## La₃Pt₂In₃ in P6̄2m, point defect Pt_La×, 24-atom cell
rMS-RPBEl results
near-Fermi-level density of states (DOS, window half-width ≈ 0.4 eV): 0.655 states/eV per atom

## LaRh₆Sn₄ in P6̄m2, point defect In_Sn (6-fold site), 25% In
r2SCAN-L results
near-Fermi-level density of states (DOS, window half-width ≈ 0.4 eV): 0.562 states/eV per atom

## BaLa2Mn2O7 in I4/mmm
AM05+U results
near-Fermi-level density of states (DOS, window half-width ≈ 0.4 eV): 0.086 states/eV per atom
spin polarization around the Fermi energy: 100 %
maximum site-projected spin moment: 3.925 μB

## MgIrP in Pnma, point defect Hᵢ×, 24-atom cell
vdW-DF-cx results
near-Fermi-level density of states (DOS, window half-width ≈ 0.4 eV): 0.342 states/eV per atom

## TbNiBC in P4/nmm
PBEsol results
near-Fermi-level density of states (DOS, window half-width ≈ 0.4 eV): 1.621 states/eV per atom
spin polarization around the Fermi energy: -84.32 %
maximum site-projected spin moment: 5.989 μB

## MgYSc₄Se₈ in R3m, point defect V_Se× (next to 4 Sc), 28-atom cell
PBEsol results
near-Fermi-level density of states (DOS, window half-width ≈ 0.4 eV): 0.566 states/eV per atom

## V3Cr5 in Im-3m, neutral V vacancy, 32-atom cell
HSE06 results
near-Fermi-level density of states (DOS, window half-width ≈ 0.4 eV): 0.577 states/eV per atom

## HfZrBiSb in P3̄m1, point defect Sn_Sb (next to 6 Zr), 1 in 8
HSE06 results
near-Fermi-level density of states (DOS, window half-width ≈ 0.4 eV): 0.318 states/eV per atom

## CaLa₅Au₆ in C2/m, point defect V_Au× (next to 6 Au, 2 Ca and 6 La), 24-atom cell
r2SCAN+SOC results
near-Fermi-level density of states (DOS, window half-width ≈ 0.4 eV): 0.792 states/eV per atom

## La₂Zn₄Ga₃Sn in P4̄m2
r2SCAN results
near-Fermi-level density of states (DOS, window half-width ≈ 0.4 eV): 0.264 states/eV per atom

## Zr₆AuSn in Pm3̄
r2SCAN results
near-Fermi-level density of states (DOS, window half-width ≈ 0.4 eV): 0.797 states/eV per atom

## Ti₅NbCN₅ in P3m1
HSE12s results
near-Fermi-level density of states (DOS, window half-width ≈ 0.4 eV): 0.298 states/eV per atom

## Ti₅Nb₃C₄ in Cm, point defect Bᵢ×, 24-atom cell
LDA results
near-Fermi-level density of states (DOS, window half-width ≈ 0.4 eV): 0.571 states/eV per atom

## Al₃BN₂P₂ in P3m1, point defect Oᵢ×, 32-atom cell
r2SCAN results
near-Fermi-level density of states (DOS, window half-width ≈ 0.4 eV): 0.073 states/eV per atom

## Ca₄CuGa in I422, point defect V_Cu×, 24-atom cell
PBEsol results
near-Fermi-level density of states (DOS, window half-width ≈ 0.4 eV): 0.916 states/eV per atom

## ScPt₂Zn in I4/mmm, point defect Sc_Pt×, 32-atom cell
HSE06 results
near-Fermi-level density of states (DOS, window half-width ≈ 0.4 eV): 0.289 states/eV per atom